PBEsol on HSE06 geometries run on ZrSiO4 (I41/amd), Al–F complex (Al_Si–F_O), charge -1, spin 1/2, about Cs symmetry, nucleus: F with 1 Al at 1.74 Å and 2 Zr at 2.25 to 2.36 Å, part of the defect, 2.25 Å from the atom with the most spin finished: ∫(ρ↑ − ρ↓) dV over the atom's Voronoi cell = 0.027 electrons
r²SCAN run on Mg- and W-codoped o-ZrO2 (Pca2₁), Mg at 6.25% and W at 6.25% of the cation sublattice, stress-free cell, one SQS of composition Zr28Mg2W2O64, uniform +P to -P reversal, polar ↔ spacer layers (remark: not checked against measurements; another path to the same state is lower) finished: ferroelectric switching barrier = 44.2 meV per formula unit
HSE06-D3//r2SCAN+rVV10 run on InMe3 adsorbed on bare β-Si3N4(10-10), coverage 0.76 per nm², reacted: split into InCH3 (on N) and 2 × CH3 (on Si), 2 In-C bonds opened (remark: not checked against measurements) finished: reactive adsorption energy relative to the gas-phase molecule (negative = exothermic) = -7.56 eV
LAK on r2SCAN geometries run on amorphous In-Ga mixed oxide with a molar In-to-Ga ratio of 2:1, O atom (bonded to 1 In and 2 Ga; 3.67 Å from the defect) at interstitial H (charge +1; as a hydroxyl; nearest metals Ga at 2.5 Å, In at 2.7 Å, In at 2.8 Å, Ga at 3.1 Å and In at 3.1 Å) (remark: such values missed their lab check; a learned potential made the glass; includes a lasting rearrangement of the glass) finished: oxygen-17 quadrupolar coupling C_Q = -4.41 MHz
TASK run on O_i near the a-HfO2/1L-WSe2 interface, 0.1 Å into the monolayer WSe2 from interface 1, bonded to 1 Hf + 1 Se at charge 0, bonded to 3 Hf at charge -2 (remark: one site in one model; one charge is only metastable; includes a wider rearrangement of the stack; the defect moves or rebonds away from this site; not converged with the cell's size; its depth differs with its charge; the same calculation in HSE06 missed its lab check) finished: thermodynamic charge transition level ε(0/-2) relative to the valence band maximum of monolayer WSe2 = -0.18 eV, thermodynamic charge transition level ε(-1/-2) relative to the valence band maximum of monolayer WSe2 = -1.14 eV
LAK ΔSCF on r2SCAN geometries run on a-InGaZnO (In:Ga:Zn = 3:1:1), Ga atom (neighbours O at 1.91, 1.96, 1.97, 1.98 and 2.18 Å; H at 1.76 Å; nearest metal Zn at 2.91 Å; 1.76 Å from the defect) at interstitial H (charge -1; as H on metal; nearest metals Ga at 1.8 Å, In at 1.9 Å, Zn at 3.0 Å, In at 3.4 Å and In at 3.4 Å) (remark: not checked against measurements; a learned potential made the glass; usually not the lowest form at this charge; without the cell's charged background, about 0.2 eV higher per unit of positive charge) finished: Ga 2p core-level binding energy shift relative to the Ga average in the defect-free film = -0.20 eV
HSE06 ΔSCF on r2SCAN+rVV10 geometries run on Si(100)-(2×1):F with F–Si–Si–F dimers, surface F atom (bonded to Ta of the adsorbate; 0.9 Å above the adsorbate-free surface's top heavy atom) beside reacted Ta(NMe2)5 (split into C8H24FN4Ta (with F from the slab, with no bond to the surface) and C2H6N (on Si)), adsorbed at an areal density of 0.85/nm² (remark: its lab check passed, but had no case like this; other products may be lower) finished: F 1s BE (vs. E_vac of the adsorbate-free surface, one-point calibration to experiment) = 689.73 eV
r2SCAN+rVV10 run on methylated silica glass (SiCOH) with equal numbers of methyl groups and Si atoms (simulation cell Si22C22O33H66), reaction Si-CH3 + HBr → Si-Br + CH4 of one molecule with one Si-CH3 bond, at one 1.85 Å bond picked for a low product, with the attacked Si bonded to 2 O and 2 C, and the leaving C to 3 H and 1 Si at angles of 111°, 111° and 112° to the bond, in the product (remark: the glass is a bond-switching model) finished: net atomic charge on the attacked Si (Bader) = 3.01 e, partial charge (Bader) on the molecule's Br = -0.72 e
rev-vdW-DF2 with spin-orbit coupling run on parallel bilayer of CdI2-type ZnCl2 on GaS in AbbA BcA stacking, sites labeled bottom to top, uppercase for anions and lowercase for cations, strained to the same lattice parameter (remark: not checked against measurements) finished: E_VBM − E_vac (top-side vacuum, k at 0.27 of Γ→K) = -6.365 eV, projected weight of the highest-energy valence band state on layer 1 from the bottom = 96 %, projected weight of the highest-energy valence band state on layer 2 from the bottom = 4 %, E_CBM(M) − E_vac (top side) = -3.893 eV, contribution of layer 1 from the bottom to the conduction band minimum = 87 %, contribution of layer 2 from the bottom to the conduction band minimum = 13 %
r2SCAN+rVV10 run on Sn-doped polar orthorhombic ZrO2 (Pca2₁) with Sn on 6.25% of cation sites, (001) layer under equibiaxial strain of 0%, one Zr30Sn2O64 special quasi-random cell, domain-wall-free switching through Pbcm with oxygen displaced across the cation layers (remark: this method missed its lab check; real films switch at far lower fields) finished: intrinsic coercive field from max. dE/dP along the path, forward switching = 13.5 MV/cm, Ec (intrinsic, max. path slope, backward) = 13.5 MV/cm
rev-vdW-DF2 run on the reaction Co(acac)3* → Co(CH3C(O)CHC(CH2)O)(acac)2* + H* on Si-terminated CoSi2(111) precovered with 4.0 I per nm², 1.49 nm² cell, acac: acetylacetonate (remark: this method missed its lab check on clean surfaces' barriers) finished: Ea from the adsorbed reactant = 1.61 eV, transition-state energy relative to the gas-phase reactant = 0.60 eV
LAK on r2SCAN geometries run on amorphous Ga2O3 (a-Ga2O3), O atom (bonded to 3 Ga; 2.94 Å from the defect) at interstitial H (charge -1; as a hydroxyl; nearest metals Ga at 2.4 Å, Ga at 2.5 Å, Ga at 2.7 Å, Ga at 2.9 Å and Ga at 3.2 Å) (remark: such values missed their lab check; a learned potential made the glass; metals trap two of the electrons; includes a lasting rearrangement of the glass) finished: oxygen-17 quadrupolar coupling C_Q = 5.77 MHz
r²SCAN run on In dangling bond (backed by two P and one O) with Mg in place of the In near the interface of Al2O3 on In-terminated InP(001), depth 0.4 Å in InP from interface 1, upper cation-terminated InP(001)/Al2O3 interface (remark: one site in one model; shallow levels aren't counted) finished: q (E_VBM ≤ EF ≤ E_CBM, InP) = 0.00 e
r²SCAN run on hydrogen interstitial near the heterointerface of an amorphous Al2O3 film on amorphous Si3N4, on the a-Al2O3 side, 0.5 Å from interface 2, bonds: 1 O at charge +1, 2 Al at charge -1 (remark: one site in one model; its depth differs with its charge; the same calculation in HSE06 missed its lab check) finished: E(+1/-1) − EV, with EV of amorphous Si3N4 = 1.12 eV
r2SCAN+rVV10 run on freestanding (001)-oriented HfO2 thin film 6 cation layers thick, cut from the ferroelectric orthorhombic Pca2_1 phase, polar axis along c, uptake of 2 H2O per face per 26 Å² cell, face polarity as cut (remark: not checked against measurements; the film left that phase as it relaxed, and what it became depends on the search) finished: interlayer relaxation between cation layers 1 and 2 relative to the bulk (numbered from the positive polar surface) = 9.7 %, interlayer relaxation between cation layers 2 and 3 relative to the bulk (numbered from the positive polar surface) = -7.7 %, interlayer relaxation between cation layers 3 and 4 relative to the bulk (numbered from the positive polar surface) = 11.4 %, interlayer relaxation between cation layers 4 and 5 relative to the bulk (numbered from the positive polar surface) = -7.9 %, interlayer relaxation between cation layers 5 and 6 relative to the bulk (numbered from the positive polar surface) = 10.3 %
r2SCAN+rVV10 run on clean 2×1-reconstructed Si0.25Ge0.75(001) surface, band of the Si-Si stretch of SiH bonded to two Cl and Si (mixed with the symmetric Si-Cl stretch of Cl bonded to Si; motion of the slab's own bonds; one mode per cell) at the reacting site after the step SiH2Cl2(g) → SiHCl2* + H* (at the two atoms of one dimer (bare Si and bare Si)), in-plane cell area of 2.5 nm² (remark: the product may have lower forms) finished: mean length of the bonds involved in the stretch = 2.317 Å, k∥ (Cartesian, interatomic, along the bond) = 10.0 eV/Å², weight of the assigned motion in the band = 33 %
rev-vdW-DF2 run on Cp adsorbed on Mo/Si-terminated tetragonal MoSi2(110) (remark: this method missed its lab check) finished: E_form using CH4 gas and H2 gas as references = 4.83 eV
GGA-PBEsol run on ZrO2(-111) (monoclinic, hydroxylated, 4.5 bridging OH/nm²), band of the bend of OH bonded to Hf and Zr (the higher in wavenumber of 2 such; one mode per cell) at the reacting site after the step O-H* + HfCl4 → O-HfCl3* + HCl, in-plane cell area of 1.3 nm² (remark: such values missed their lab check in r2SCAN+rVV10; the product may have lower forms) finished: harmonic vibrational frequency = 727 cm^-1
HISS run on ZnO, Ru atom occupying a Zn lattice site (Ru_Zn), spin magnetic moments of 4 and 5 μB in charge states +2 and +1, respectively, metastable in charge state +2 (remark: this method missed its lab check) finished: E(+2/+1) - E_VBM = 1.33 eV, E_CBM - E(+2/+1) = 2.13 eV
GGA-PBEsol run on scandium-doped HfO2 in the polar Pca2_1 phase, Sc on 6.25% of cation sites with compensating V_O on 1.56% of O sites, (111) layer under equibiaxial strain of -3%, one Hf30Sc2O63 special quasi-random cell, domain-wall-free switching through Pbcm with oxygen displaced across the cation layers (remark: not checked against measurements) finished: ferroelectric switching barrier = 135.9 meV per formula unit, energy difference between the reversed and initial states at fixed dopant positions = 9.7 meV per formula unit, ferroelectric polarization Ps along c, half of the total reversal 2P_s = 67.3 μC/cm²
r2SCAN on r2SCAN+rVV10 geometries run on Si impurity replacing Hf at the 180° DW on (010) in the polar o-phase (Pca2_1) of Hf0.5Zr0.5O2, tetragonal pattern conserved, polar layers in registry, cation order in alternating planes along c, ε_biax = -1% perpendicular to the polar axis, q = 0, defect at (0, 0, 0) in fractional coordinates of the non-polar parent cell, 53 Å² of wall per defect, O remains in its cation tetrahedron during motion (remark: not checked against measurements; the wall slides freely from some places; an upper bound) finished: overall energy barrier for the domain wall to pass the defect, easier direction = 1.042 eV, overall DW propagation barrier across the defect site (harder direction) = 1.042 eV
HSE06 on r2SCAN geometries run on Si3Ge (P-4m2) with Cd on 2.08% of the Si sites (7.5×10²⁰ cm⁻³), ordered alloy, periodic array of neutral dopants, site beside 2 Si and 2 Ge, at the undoped r2SCAN lattice, site symmetry mm2, no spin-orbit coupling (remark: not checked against measurements; another form is close in energy, and other methods may prefer it) finished: VBM energy of the doped crystal relative to the pristine VBM, after alignment at the host cores = 0.399 eV, VBM spectral weight = 69 %, Cd character at the top of the valence band = 8.8 %, EC(doped) − EC(undoped) with the host cores aligned = 0.062 eV, unfolded spectral weight of the conduction band minimum = 95 %, Cd contribution to the conduction band minimum = 1.1 %
transition-state theory on RPBE with r2SCAN+rVV10's prefactor run on single Ni adatom on Ru(0001) with both in-plane lattice constants reduced by 1.5% (remark: not checked against measurements) finished: k_hop per path along the easiest direction (T = 25 °C) = 1.4e+09 s⁻¹, k_hop per path along the easiest direction (T = 100 °C) = 6.8e+09 s⁻¹, k_hop per path along the easiest direction (T = 250 °C) = 4e+10 s⁻¹, k_hop per path along the easiest direction (T = 400 °C) = 1.1e+11 s⁻¹
G0W0@ωB97X-D3(BJ)//ωB97X-D3(BJ) run on gaseous AlMe(OMe), name: methoxo(methyl)aluminium (remark: not checked against measurements) finished: binding energy of occupied level 1 counted down from the HOMO, degenerate levels counted once = 7.6 eV, binding energy of occupied level 2 counted down from the HOMO, degenerate levels counted once = 10.8 eV, binding energy of occupied level 3 counted down from the HOMO, degenerate levels counted once = 11.2 eV, binding energy of occupied level 4 counted down from the HOMO, degenerate levels counted once = 11.2 eV, binding energy of occupied level 5 counted down from the HOMO, degenerate levels counted once = 11.9 eV, binding energy of occupied level 6 counted down from the HOMO, degenerate levels counted once = 14.0 eV
r²SCAN run on CuI (F-43m), under uniaxial tension along [100], all other stress components relaxed finished: ε_trans along [010] at ε_axial = +1% = -0.4 %, ε_trans along [010] at ε_axial = +2.5% = -1.0 %, ε_trans along [010] at ε_axial = +5% = -1.9 %, ε_trans along [010] at ε_axial = +7.5% = -2.8 %, ε_trans along [010] at ε_axial = +10% = -3.6 %, ε_trans along [010] at ε_axial = +12.5% = -4.4 %
LAK on r2SCAN geometries run on amorphous In-Ga mixed oxide with a molar In-to-Ga ratio of 1:5, O atom (bonded to 3 Ga; 3.31 Å from the defect) at an O vacancy with one H 4.1 Å away (charge +1; as H on metal; the missing O was bonded to 3 Ga; the metals nearest to the vacant site are Ga at 2.2 Å, Ga at 2.6 Å, Ga at 2.9 Å, Ga at 3.1 Å and Ga at 3.1 Å) (remark: such values missed their lab check; a learned potential made the glass) finished: oxygen-17 quadrupolar coupling C_Q = 4.83 MHz
PBEsol ΔSCF on r2SCAN+rVV10 geometries run on clean Pt(111), C atom (in CH3; bonded to 3 H, and to Pt of the surface) of the adsorbed product of the step OMe* → O* + CH3* (earlier: OMe is adsorbed alone), adsorbed at an areal density of 0.94/nm² (remark: the program warned about the relaxation's electronic state; the product may have lower forms) finished: binding energy of the C 1s photoemission line (zero at the Fermi level, calibrated using one measured line) = 283.05 eV
r²SCAN run on 4H-SiC, O–Ti complex (O_C–Ti_Si), most stable geometry for each charge state (remark: the spin is unsure; not checked against measurements) finished: E(+1/0) - E_VBM = 1.65 eV, pressure derivative of the (+1/0) level position above the valence-band maximum = 14 meV/GPa, pressure coefficient of EC − ε(+1/0) = -12 meV/GPa
r²SCAN run on zircon-type HfSiO4, Pt interstitial (Pt_i) finished: net atomic charge of Pt from Bader analysis, defect charge state -4 = -1.82 e
rev-vdW-DF2//r2SCAN+rVV10 run on otherwise H-covered 2×1 surface of diamond(001), reaction B(CH3)3(g) → B(CH3)2* + CH3* (dissociative adsorption) at the two atoms of one dimer (bare C and bare C), A = 1.01 nm² per surface cell (remark: not checked against measurements) finished: binding energy before reaction (negative if bound) = -0.34 eV, energy of the product relative to the separated reactants = -2.12 eV
LAK on r2SCAN geometries run on amorphous InGaZnO4, O atom (bonded to 1 In, 1 Ga and 1 Zn; 3.31 Å from the defect) at an O vacancy holding one H (charge -1; as H on metal; the missing O was bonded to 2 In and 2 Zn; nearest metals Zn at 1.8 Å, Zn at 2.0 Å, In at 2.1 Å, In at 2.6 Å and Zn at 3.8 Å) (remark: such values missed their lab check; a learned potential made the glass; it may ionize in a larger cell; metals trap two of the electrons, and in HSE06 such forms are almost never as stable as charge +1) finished: oxygen-17 quadrupolar coupling C_Q = 4.57 MHz
r2SCAN+rVV10 run on Rh(100) slab, initially bare, with H surface coverage of 27.9 atoms per square nanometre, surface area of 1.15 nm² per cell (remark: from a provisional projection; its electronic state is in doubt; r2SCAN+rVV10's magnetism here may be an artefact) finished: mean ICOHP for H-Rh pairs where the added H binds to 2 Rh = -2.07 eV, ICOBI-derived mean bond order of H–Rh bonds formed by added H having 2 Rh in the first coordination shell = 0.32